DFT results

rev-vdW-DF2 predicts that HI on the Si-terminated (111) surface of NiSi<sub>2</sub> precovered with 6.9 I/nm² (A = 1.15 nm²) (remark: an adsorbed state may be short-lived) has an adsorbate I–H bond length of 1.64 Å.